Computed values

formula	case	theory	result
product complex for the gas-phase ligand-exchange reaction TiCl4 + Al(CH3)3 → Ti(CH3)Cl3 + Al(CH3)2Cl	singlet	ωB97X-D3(BJ)	r(Ti–Cl) of the scissile bond 2.49 Å; Ti-Cl MBO (bond broken on reaction) 0.59; r(Al–C) of the scissile bond 4.22 Å; Al-C MBO (bond broken on reaction) 0.00; Ti-C bond distance (bond that forms during the reaction) 2.02 Å; Ti-C Mayer bond order (bond formed by the reaction) 1.22
bimolecular gas-phase exchange TiCl4 + Al(CH3)3 → Ti(CH3)Cl3 + Al(CH3)2Cl	-	ωB97X-D3(BJ)	length of the reacting Ti–Cl bond in the first reactant 2.16 Å; Mayer's bond order for the reacting titanium-chlorine bond in the first-listed reactant 1.20; Hirshfeld partial charge on the Ti atom of the first reactant 0.42 e; Al–C interatomic distance for the bond undergoing reaction in the second reactant 1.96 Å; Mayer's bond order for the reacting aluminum-carbon bond in the second-listed reactant 1.05; Al Hirshfeld charge (reactant 2) 0.59 e
activated complex through which Ti(CH3)Cl3 and Si2H6 exchange ligands in the gas phase to form TiH(CH3)Cl2 and SiH3SiH2Cl	singlet path	ωB97X-D3(BJ)	breaking Ti–Cl bond length 2.39 Å; Ti-Cl Mayer bond order (breaking bond) 0.66; breaking Si–H bond length 1.66 Å; Si-H Mayer bond order (breaking bond) 0.39; Ti···H separation in the nascent bond 1.75 Å; Mayer bond order (MBO) of the Ti–H bond being formed 0.50
post-reaction complex of the abstraction TiCl4 + H → TiCl3 + HCl in the gas phase	doublet	ωB97X-D3(BJ)	r(Ti–Cl) of the scissile bond 2.52 Å; Ti-Cl MBO (bond broken on reaction) 0.43; H-Cl bond distance (bond that forms during the reaction) 1.30 Å; H-Cl Mayer bond order (bond formed by the reaction) 0.90
gas-phase protolysis Ti(N(CH3)2)3Cp + HCl → Ti(N(CH3)2)2CpCl + HN(CH3)2	-	ωB97X-D3(BJ)	r_Ti–Cl (new bond in product 1) 2.29 Å; Mayer bond order (MBO) of the newly formed Ti–Cl bond in the first product 1.06; Hirshfeld charge q(Ti) in the first product 0.39 e; d(H–N) of the new bond in the second product 1.01 Å; Mayer bond order of the new H-N bond in the second product 0.98
gaseous TiCl4(SMe2)	-	PBE0-D3(BJ)	central-atom-to-ligand Ti-Cl distance 2.196 Å; central-atom-to-ligand Ti-S distance 2.672 Å; intrinsic atomic orbital charge on the central Ti 1.16 e; Q_Bader of the central Ti 2.08 e
product complex for the gas-phase ligand-exchange reaction TiCl4 + AlH3 → TiHCl3 + AlH2Cl	singlet	ωB97X-D3(BJ)	r(Ti–Cl) of the scissile bond 4.07 Å; Ti-Cl MBO (bond broken on reaction) 0.02; r(Al–H) of the scissile bond 3.35 Å; Al-H MBO (bond broken on reaction) 0.00; Ti-H bond distance (bond that forms during the reaction) 1.64 Å; Ti-H Mayer bond order (bond formed by the reaction) 0.93
gas-phase transition structure for abstraction by H from Ti(CH3)Cl3, forming Ti(CH3)Cl2 and HCl	doublet path	ωB97X-D3(BJ)	breaking Ti–Cl bond length 2.24 Å; Ti-Cl Mayer bond order (breaking bond) 0.99; H···Cl separation in the nascent bond 2.09 Å; Mayer bond order (MBO) of the H–Cl bond being formed 0.16
gaseous TiCl(NH2)3	name: triamidochlorotitanium	ωB97X-D3(BJ)	d(Ti–Cl) 2.238 Å; central atom–ligand distance d(Ti–N) 1.871 Å; Cl–Ti–N valence angle 112 °; angle N-Ti-N 107 °
TiCl4···N2H4 precursor complex on the gas-phase protolysis pathway to Ti(NH2NH)Cl3 + HCl	singlet	ωB97X-D3(BJ)	r(Ti–Cl) of the scissile bond 2.30 Å; Ti-Cl MBO (bond broken on reaction) 0.94; r(H–N) of the scissile bond 1.01 Å; H-N MBO (bond broken on reaction) 0.94; Ti-N bond distance (bond that forms during the reaction) 2.18 Å; Ti-N Mayer bond order (bond formed by the reaction) 0.84
gaseous TiCl(NH3)⁻	triplet, anion of: amminechlorotitanium	ωB97X-D3(BJ)	d(Ti–Cl) 2.367 Å; d(Ti–N) 2.224 Å; Cl–Ti–N valence angle 180 °
bimolecular gas-phase exchange TiCl4 + Si2H6 → TiHCl3 + SiH3SiH2Cl	-	ωB97X-D3(BJ)	length of the reacting Ti–Cl bond in the first reactant 2.16 Å; Mayer's bond order for the reacting titanium-chlorine bond in the first-listed reactant 1.20; Hirshfeld partial charge on the Ti atom of the first reactant 0.42 e; Si–H interatomic distance for the bond undergoing reaction in the second reactant 1.49 Å; Mayer's bond order for the reacting silicon-hydrogen bond in the second-listed reactant 0.95; Hirshfeld stockholder charge on the Si atom where the second reactant reacts 0.2 e
an intermediate of the gas-phase ligand exchange TiCl4 + Al(CH3)3 → Ti(CH3)Cl3 + Al(CH3)2Cl	singlet, with both the old and the new bonds	ωB97X-D3(BJ)	r(Ti–Cl) of the scissile bond 2.58 Å; Ti-Cl MBO (bond broken on reaction) 0.49; r(Al–C) of the scissile bond 2.02 Å; Al-C MBO (bond broken on reaction) 0.71; Ti-C bond distance (bond that forms during the reaction) 2.45 Å; Ti-C Mayer bond order (bond formed by the reaction) 0.50
transition state of the gas-phase abstraction reaction between TiCl4 and CH3 to give TiCl3 and CH3Cl	doublet path	ωB97X-D3(BJ)	breaking Ti–Cl bond length 2.18 Å; Ti-Cl Mayer bond order (breaking bond) 1.05; C···Cl separation in the nascent bond 2.36 Å; Mayer bond order (MBO) of the C–Cl bond being formed 0.30
gaseous TiCl3(OH)	name: trichloro(hydroxo)titanium	ωB97X-D3(BJ)	central atom–ligand distance d(Ti–Cl) 2.175 Å; d(Ti–O) 1.746 Å; narrowest Cl–Ti–Cl angle 109 °; maximum Cl-Ti-Cl angle 110 °; minimum bond angle θ(Cl–Ti–O) 109 °; largest chlorine–titanium–oxygen bond angle 110 °